{"compound": "KNiCrF₆", "space_group": "P2/m", "method": "r²SCAN+U+rVV10", "remark": "the magnetic order is undecided", "largest atom-resolved magnetic moment [μ_B]": 2.39, "net magnetization [T]": 0.10, "energy advantage of parallel spin alignment over the best alternative arrangement [meV per magnetic atom]": -2}
{"compound": "TiVO₄", "space_group": "Pc", "method": "r²SCAN+U", "largest atom-resolved magnetic moment [μ_B]": 0.75, "net magnetization [T]": 0.19, "energy advantage of parallel spin alignment over the best alternative arrangement [meV per magnetic atom]": 1}
{"compound": "MnV₂Te₃", "space_group": "P3̄m1", "method": "DFT-r2SCAN", "largest atom-resolved magnetic moment [μ_B]": 4.50, "net magnetization [T]": 0.00, "energy advantage of parallel spin alignment over the best alternative arrangement [meV per magnetic atom]": -30.7}
{"compound": "VSCl", "space_group": "P3̄m1", "method": "r²SCAN+rVV10", "remark": "the magnetic order is undecided", "largest atom-resolved magnetic moment [μ_B]": 1.73, "net magnetization [T]": 0.39, "energy advantage of parallel spin alignment over the best alternative arrangement [meV per magnetic atom]": 0.0}
{"compound": "BeMn₂Si₂O₇", "space_group": "P2₁", "method": "r²SCAN+U+rVV10", "largest atom-resolved magnetic moment [μ_B]": 4.28, "net magnetization [T]": 0.00, "energy advantage of parallel spin alignment over the best alternative arrangement [meV per magnetic atom]": -2.7}
{"compound": "Cs6Fe4O9", "space_group": "C2", "method": "r²SCAN+rVV10", "largest atom-resolved magnetic moment [μ_B]": 3.47, "net magnetization [T]": 0.00, "energy advantage of parallel spin alignment over the best alternative arrangement [meV per magnetic atom]": -402}
{"compound": "Mn₇Al₂", "space_group": "P4₂/mnm", "method": "DFT-r2SCAN", "remark": "the magnetic order is undecided", "largest atom-resolved magnetic moment [μ_B]": 3.75, "net magnetization [T]": 0.00, "magnitude of the spin polarisation P at the Fermi energy [%]": 0.0, "energy advantage of parallel spin alignment over the best alternative arrangement [meV per magnetic atom]": -126}
{"compound": "Na₄Fe₂O₅", "space_group": "C2/m", "method": "DFT-r2SCAN", "largest atom-resolved magnetic moment [μ_B]": 3.49, "net magnetization [T]": 0.00, "energy advantage of parallel spin alignment over the best alternative arrangement [meV per magnetic atom]": -233}